crystal & space group & theory & root-mean-square displacement of Y along one axis at 0 K [Å] & root-mean-square displacement of Fe along one axis at 0 K [Å] & root-mean-square displacement of Si along one axis at 0 K [Å] \\
\hline
tetragonal YFe$_{2}$Si$_{2}$ & I4/mmm & r2SCAN & 0.036 & 0.042 & 0.047 \\